Computed values

At the revTPSS level, tetragonal Nb5Ga3 intermetallic (space group No. 140) shows a density ρ of 8.45 g/cm³ and a DOS at the Fermi level of 0.58 per eV per atom.